Within rVV10, uzonite (As4S5) (at 1 GPa) is found to have a lowest zone-center optical phonon frequency (negative if imaginary) of 31.82 cm^-1.
rhombohedral Ti2PtNiGe2 in R3m was studied in SevenNet-l3i5 (machine-learned potential), where its lowest zone-center optical phonon frequency (negative if imaginary) equals 88.78 cm^-1.
rhombohedral Bi2As2STe5 in R3m (on the lattice of Bi2Sb2STe5) was studied in r2SCAN+rVV10, where its lowest zone-center optical phonon frequency (negative if imaginary) equals -28.15 cm^-1.
Within r2SCAN, tetragonal BaScTe2F in P4/mmm is found to have a lowest zone-center optical phonon frequency (negative if imaginary) of 50.56 cm^-1 and a κL,c(300 K) of 7.139 W/mK.
tetragonal Sr2CaGaN3 in P4/mmm (+1.8% shear strain between [110] and [001]) was studied in PBEsol, where its lowest zone-center optical phonon frequency (negative if imaginary) equals 61.51 cm^-1.
Pb3CdTe4 in Pmmm (-2% biaxial strain in the (001) plane) was studied in GFN1-xTB (tight binding), where its lowest zone-center optical phonon frequency (negative if imaginary) equals 15.78 cm^-1.
orthorhombic TaW5 in Cmmm (-3.6% uniaxial strain along [001]) was studied in EAM (force field), where its lowest zone-center optical phonon frequency (negative if imaginary) equals 123.6 cm^-1.
rhombohedral RbIF6 in R-3m was studied in r2SCAN+D3(BJ)-ATM, where its lowest zone-center optical phonon frequency (negative if imaginary) equals -98.27 cm^-1, its mean high-frequency relative permittivity equals 2.314, its isotropically averaged refractive index n(λ → ∞) equals 1.521 and its extraordinary minus ordinary refractive index equals 0.033.
tetragonal PbSe2 in I4/mcm (at 0.5 GPa) was studied in MACE-MPA-0 (machine-learned potential), where its lowest zone-center optical phonon frequency (negative if imaginary) equals -33.94 cm^-1.
Mg3GaO in Pm-3m was studied in AM05, where its lowest zone-center optical phonon frequency (negative if imaginary) equals 158.9 cm^-1.
Within PBEsol, rhombohedral LaNiGe2 in R-3m is found to have a lowest zone-center optical phonon frequency (negative if imaginary) of 126.4 cm^-1, a phonon-induced electrical resistivity parallel to the basal plane at 300 K of 17.24 μΩ-cm, a c-axis ρe-ph at 300 K of 19.58 μΩ-cm, a λep of 0.218 and an electron MFP at 300 K of 11.59 nm.
cubic ZnO in F-43m (-1.6% uniaxial strain along [110]) was studied in optB86b-vdW, where its lowest zone-center optical phonon frequency (negative if imaginary) equals 376.0 cm^-1.
Within PBEsol, orthorhombic HfTiZr6 in Cmmm is found to have a lowest zone-center optical phonon frequency (negative if imaginary) of -105.8 cm^-1.
Within r2SCAN, Li3Lu2ScPt3Sn3 in Imm2 is found to have a lowest zone-center optical phonon frequency (negative if imaginary) of 64.49 cm^-1.
GaAl2P3 in P3m1 (at 1 GPa) was studied in PBEsol, where its lowest zone-center optical phonon frequency (negative if imaginary) equals 78.74 cm^-1, its average lattice thermal conductivity at 300 K equals 45.76 W/mK, its lattice thermal conductivity perpendicular to the c axis at 300 K equals 51.42 W/mK, its κL,c(300 K) equals 34.42 W/mK and its isotopically pure lattice thermal conductivity κ_pure at 300 K, averaged over x, y and z equals 46.84 W/mK.
Within PBEsol, tetragonal LaFeGe3 in I4mm is found to have a lowest zone-center optical phonon frequency (negative if imaginary) of 106.5 cm^-1.
orthorhombic CaAl2Se4 in Cccm was studied in HSE06, where its lowest zone-center optical phonon frequency (negative if imaginary) equals 41.99 cm^-1.
rhombohedral BiPSe3 in R3m (at 3 GPa) was studied in PET-OMat-S+D3(BJ) (machine-learned potential), where its lowest zone-center optical phonon frequency (negative if imaginary) equals 35.63 cm^-1.
Sn3SeS5 in R3 was studied in optB88-vdW, where its lowest zone-center optical phonon frequency (negative if imaginary) equals 63.72 cm^-1.
Within MEAM (force field), Mn5Ni in P-62m is found to have a lowest zone-center optical phonon frequency (negative if imaginary) of 127.9 cm^-1.
tetragonal MnFeZn4 in P4/mmm (-0.8% uniaxial strain along [100]) was studied in PBEsol, where its lowest zone-center optical phonon frequency (negative if imaginary) equals 72.19 cm^-1.
Within PBEsol, monoclinic SnSi4C3Ge2 in Cm is found to have a lowest zone-center optical phonon frequency (negative if imaginary) of 86.41 cm^-1.
trigonal Pb3Sn3S4Se2 in P3m1 (+2% uniaxial strain along [0001]) was studied in N12, where its lowest zone-center optical phonon frequency (negative if imaginary) equals 21.19 cm^-1.
AlB2-type ScB2 in P6/mmm (-1.6% biaxial strain in the (0001) plane) was studied in PBEsol, where its lowest zone-center optical phonon frequency (negative if imaginary) equals 431.3 cm^-1.